PBEsol on r2SCAN geometries predicts that the point defect Ru_Sc in ScAl3 (space group No. 221) (remark: not checked against measurements) has a heat of solution of ruthenium (references: bulk Ru and bulk Sc) of 1.68 eV.

LAK on r2SCAN geometries predicts that an O atom (bonded to 3 In and 1 Ga; 2.96 Å from the defect) at interstitial H (charge -1; as H on metal; nearest metals In at 1.7 Å, In at 2.1 Å, Zn at 2.5 Å, In at 3.2 Å and In at 3.4 Å) in a-In–Ga–Zn–O with cation ratio In:Ga:Zn = 2:1:1 (remark: such values missed their lab check; a learned potential made the glass; usually not the lowest form at this charge; includes a lasting rearrangement of the glass) has an oxygen-17 quadrupolar coupling C_Q of 2.20 MHz.

B2GP-PLYP-D3(BJ)//ωB97X-D3(BJ) predicts that the gas-phase dissociative ionization e⁻ + AlH(NEt2) → Al(NEt2)⁺ + H + 2 e⁻ (remark: not checked against measurements) has a thermodynamic threshold (T = 0 K) of 9.31 eV.

r²SCAN gives Re on Al's site at the top of the slip by 1/6[11-2] on (111) in Al (space group No. 225) (remark: not checked against measurements; the reference site may not be converged) a segregation energy at the site closest to the fault plane (negative = bound) of 0.188 eV, an E_seg at the most stable site near the fault, negative for binding of -0.051 eV and a Δγ per 1% of sites (dilute random solution estimate) of 10.1 mJ/m².

r²SCAN gives Ag at the Σ11 STGB (boundary plane (113), tilt axis [1-10]) in fcc Ir (dopant on Ir site, 1.17 dopant atoms/nm²) a smallest distance between an silver atom and any iridium atom of 2.77 Å, a net Bader charge of the Ag solute atom of 0.21 e and an increase in normal expansion over the pure, solute-free grain boundary of 0.02 Å.

r²SCAN predicts that the point defect Ag_Si in α-Si3N4 (Wyckoff position 6c, coordinated by 4 N at an average distance of 1.74 Å) has a shortest Ag–N bond length, q = -2 of 2.04 Å, an Ag off-site displacement, q = -2 of 0.25 Å, a shortest Ag–N bond length, q = -3 of 2.08 Å and an Ag off-site displacement, q = -3 of 0.69 Å.

HSE06 predicts that the point defect Cl_O in rutile GeO2 has a shortest Cl–Ge bond length, q = +1 of 2.18 Å and a Cl off-site displacement, q = +1 of 0.09 Å.

scalar-relativistic LDA predicts that a single gas-phase pair of neutral Tc and Pb atoms (head-on approach along the lowest potential curve found, at the stated c.m. energy) (remark: not checked against measurements; lacks spin-orbit coupling, which matters here) has a distance of closest approach r0 at E = 1 eV of 1.961 Å, a distance of closest approach r0 at E = 3 eV of 1.894 Å, a distance of closest approach r0 at E = 10 eV of 1.744 Å, a distance of closest approach r0 at E = 30 eV of 1.529 Å and a distance of closest approach r0 at E = 100 eV of 1.248 Å.

PBEsol predicts that interstitial carbon at the asymmetric 35.4° Σ27 grain boundary (1 -4 1)/(-11 -4 5) in face-centred cubic rhodium (MLIP stability rank 3/129 (rank 1 most stable), solute coverage 1.09 atoms/nm²) (remark: not checked against measurements) has an E_seg relative to the most stable site in bulk Rh (negative if bound) of -0.97 eV.

binary-encounter-Bethe (BEB) theory on Hartree-Fock orbitals with an ωB97M-V threshold gives gaseous HfF4(py) (name: tetrafluoro(pyridine)hafnium) (remark: not checked against measurements; Hartree-Fock's electronic state may differ from DFT's) a total EI cross section (12 eV) of 0.182 Å², a total EI cross section (15 eV) of 0.874 Å², a total EI cross section (20 eV) of 3.29 Å², a total EI cross section (30 eV) of 8.72 Å², a total EI cross section (50 eV) of 14.4 Å² and a total EI cross section (70 eV) of 16.5 Å².

CCSD(T)//ωB97X-D3(BJ) predicts that the gas-phase dissociative electron attachment e⁻ + SF3Cl → SF3 + Cl⁻ (remark: not checked against measurements) has a thermodynamic threshold (T = 0 K) of -1.15 eV.

PBE0-D3(BJ)//ωB97X-D3(BJ) gives gaseous Ga(NCO)2 (name: bis(isocyanato)gallium) (remark: not checked against measurements) a vertical IE of 9.06 eV, an ionization energy (adiabatic) of 8.05 eV, an EA_vert of 2.40 eV, an adiabatic electron affinity of 3.08 eV and a negative-ion vertical detachment energy of 3.73 eV.

r2SCAN+rVV10 gives Sc-doped layered hexagonal GaN (33.3% of cation sites, layers held flat) (-2% biaxial strain relative to the wurtzite phase's (0001) plane, one Ga32Sc16N48 SQS cell) a mean Bader net atomic charge on gallium of 1.67 e, a mean Bader net atomic charge on scandium of 1.87 e and a mean Bader net atomic charge on nitrogen of -1.74 e.

rev-vdW-DF2 with spin-orbit coupling predicts that an antiparallel bilayer of PtSe2 in AbC AcB stacking (at -2% biaxial strain, sites lettered from the bottom, anions in capitals) (remark: not checked against measurements) has a highest valence-band energy minus the top-side vacuum energy, at 0.24 of the way from the Γ point to the K point of -5.155 eV, a proportion of the valence-band-edge state localised in layer 1 from the bottom of 55 %, a proportion of the valence-band-edge state localised in layer 2 from the bottom of 45 %, a CBM at 0.75 of Γ→K vs. vacuum (top surface) of -4.669 eV, a wavefunction weight on layer 1 from the bottom at the conduction band edge Ec of 36 % and a wavefunction weight on layer 2 from the bottom at the conduction band edge Ec of 64 %.

r2SCAN+rVV10 gives the reaction Si-C + HBr → Si-Br + H-C of one molecule with one Si-C bond in amorphous SiBCN with 8 at.% H (Si28B24N54C8H10 model) (before reaction, with the molecule adjacent to one 1.93 Å bond selected for low transition-state energy, the Si under attack bound to 3 N and 1 C, the leaving C to 2 B and 2 Si at 95°, 112° and 129° from the bond) (remark: the glass is a bond-switching model) a QTAIM charge of the attacked Si center of 2.90 e, a q_Bader(leaving C) of -2.44 e, a partial charge (Bader) on the molecule's Br of -0.22 e and an atoms-in-molecules (AIM) net charge of the transferred hydrogen of 0.22 e.

DD-PBE0 gives an O vacancy in amorphous In-Ga oxide (In:Ga = 1:5) (180-atom sample no. 2) (remark: a learned potential made the glass; not checked against measurements) a (+2/0) charge transition level below the conduction band minimum, between the most stable site of each charge state of 0.55 eV.

RPBE//rev-vdW-DF2 gives the reaction CF3C(O)CC(O)O* → CF2C(O)CC(O)O* + F* on Cu(111) an activation energy from the adsorbed reactant of 1.04 eV.

r²SCAN predicts that an O atom (bonded to 2 Ga and 1 Zn; 2.66 Å from the defect) at interstitial H (charge +1; as a hydroxyl; nearest metals Ga at 2.3 Å, Zn at 2.3 Å, Ga at 2.4 Å, Ga at 2.6 Å and Zn at 2.8 Å) in amorphous Ga-Zn oxide (Ga:Zn = 1:1) (remark: not checked against measurements; a learned potential made the glass; without the cell's charged background, about 0.2 eV higher per unit of positive charge; with the core hole its sign may differ) has an O 1s XPS binding energy shift (initial-state approximation) referenced to the mean of all O sites in the defect-free film of -0.26 eV and an initial-state chemical shift of the O 1s XPS binding energy from the same atom's defect-free value of 0.13 eV.

r2SCAN+rVV10 predicts that undoped tetragonal Hf0.5Zr0.5O2 (P42/nmc) with charge-uncompensated vacancies on 3.12% of O sites (lattice-matched to the polar phase's (001) plane under 0% biaxial strain, own minimum-energy orientation, cation disorder from a single Hf16Zr16O62 SQS) (remark: not checked against measurements) has a mean electronic dielectric constant of 5.32.

CCSD(T)//PBE0-D3(BJ) gives the gas-phase reaction TaI5 + HF → TaFI4 + HI (remark: not checked against measurements; the barrier from the reactants' complex may be much higher) an apparent enthalpy barrier of the single step at 298 K, relative to infinitely separated reactants of 13.7 kJ mol⁻¹.

r2SCAN+rVV10 gives polar orthorhombic (Pca21) ZrO2 with Y on 6.25% of the cation sites and compensating vacancies on 1.56% of the O sites ((111) film at +1% biaxial strain, one quasi-random Zr30Y2O63 cell, uniform polarization reversal through the tetragonal structure) (remark: this method missed its lab check; real films switch at far lower fields) an intrinsic coercive field from the maximum slope of the switching path, forward of 6.8 MV/cm and an ideal coercive field from the steepest point of the switching energy profile, backward of 5.2 MV/cm.

r2SCAN+rVV10 gives the etch step (*C)3SiH + H(g) → (*C)2SiH2 + *C• (H• breaking the Si-C back bond, from the Si side) on H-covered 4H-SiC(0001) with one adatom bound to each topmost Si (A_cell = 0.98 nm²) (remark: not checked against measurements; on the hexagonally stacked one of this polytype's two terraces) an adsorption energy of the pre-reaction complex (negative if exothermic) of -0.06 eV and a ΔE_rxn from isolated reactants to product of 0.42 eV.

LC-ωPBE-D3(BJ)/SMD//B3LYP-D4 predicts that acidic Ti–N hydrolysis of Ti(OH)3-NHTi(OH)3 (oxidized Ti nitride surface cluster) with H3O⁺(aq) (hydrolysis reaction, 3 additional explicit waters, etchant concentration 1 mol/L) (remark: this method missed its lab check; the metal has fewer neighbors than in many solids, so may react far more easily than its film; the metal may hold too few waters; ωB97M-V's barriers on metals are below measured ones; forms with a further bridge, which can be much lower, were left out) has a Gibbs free energy barrier at 25 °C (largest rise from the reactants or any preceding minimum) of 26.6 kJ mol⁻¹ and a log10 of the Eyring rate constant per bond (s⁻¹) at 25 °C and 1 M etchant of 8.1.

RPBE predicts that Ag2LiGe (space group No. 225) (remark: not checked against measurements) has a specific Sharvin conductance, (001) plane of 0.569 ×10¹⁵ S/m², a specific Sharvin conductance, (110) plane of 0.573 ×10¹⁵ S/m², a specific Sharvin conductance, (111) plane of 0.579 ×10¹⁵ S/m² and a ballistic conductance per area, mean over all planes of 0.573 ×10¹⁵ S/m².